Cd2Mn3O5 (I4/mmm, tetragonal) by PBEsol => lattice constant a 3.234 Å, lattice constant c 22.52 Å, density 6.620 g/cm³, mean distance to the nearest neighbour 2.198 Å
LaPt5 (P6/mmm, hexagonal) by rSCAN => calculated band gap 0.00 eV; vs experiment: band gap = 0 eV (CaCu5 type, a metal, no gap)
YSc3InN5 (Cm, monoclinic), uniaxial [010] strain of +3.6% by LDA => longest distance from In to its first shell of neighbours 2.397 Å, mean transverse strain -0.753 %
SiC (P3m1, trigonal), under 3 GPa by GFN1-xTB (tight binding) => calculated band gap 2.23 eV; vs experiment: SiC (2H, P63mc) at ambient pressure: band gap = 3.2 eV